Zr₃Ni₄Ge₄ [Immm, orthorhombic] | r2SCAN meta-GGA | volume: 15 Å³/atom
Nb₅Se₄ [I4/m, tetragonal] | PET-OMAD-S (machine-learned potential) | volume: 18 Å³/atom
RbMgBiCl₆ [P312, trigonal], at 1.5 gigapascals | HSE06 hybrid DFT | volume: 30 Å³/atom
C₂H₁₂F₆N₆Ti [C2/m, monoclinic], (001) in-plane biaxial strain of -1.2% | SevenNet-0+D3(BJ) (machine-learned potential) | volume: 10 Å³/atom